Calculated properties

Within HSE06 hybrid DFT, the (010) surface plane of ordered PbS0.25Se0.75 in C2/m, #12 (10.7 Å slab) is found to have an electron affinity of 4.0 eV.
A neutral zirconium vacancy (site 2 of 2) in Zr2Ti2NbN5 in R3m, #160 (supercell of 40 atoms) was studied in MGGAC (remark: doubtful: the cells may differ in a second way, such as a distortion that only some of them made, so their differences needn't come from the stated change), where its density of states within about 0.4 eV of the Fermi energy equals 0.342 states/eV per atom.
Within r2SCAN meta-GGA, the (100) surface plane of TiSiC2 in P-4m2, #115 (7.9 Å slab) is found to have an electron affinity of 3.8 eV.
Within HSE06 hybrid DFT, the (10-10) surface plane of La3Pt2In3 in P-62m, #189 (6.7 Å slab) (remark: doubtful) is found to have a density of states within about 0.2 eV of the Fermi energy of 0.560 states/eV per atom.
ordered SrSi0.5Ge0.5S3 in Fm-3m, #225 was studied in HSE06 hybrid DFT, where its density of states within about 0.4 eV of the Fermi energy equals 0.355 states/eV per atom.
Within r2SCAN meta-GGA, the (11-20) surface plane of CeAl2Ge2 in P-3m1, #164 (8.5 Å slab) (remark: doubtful) is found to have a work function of 3.8 eV.
The (110) surface plane of Mg2Sc3Cu in P4/mmm, #123 (9.2 Å slab) was studied in DFT-LDA, where its work function equals 3.6 eV.
Within r2SCAN+SOC, the (11-20) surface plane of ordered ScTe0.5Se0.5 in P-6m2, #187 (3.9 Å slab) (remark: doubtful: it includes the strain energy of another functional's geometry) is found to have a γ_surf of 0.5 J/m2.